formula  space group  method  remark  energy of mixing from AlNbO4 and AlTaO4 in the Cmmm structure [meV/atom]
Al2 Nb1 O8 Ta1  Immm, no. 71  AM05  doubtful: it includes the strain energy of another functional's geometry  0.224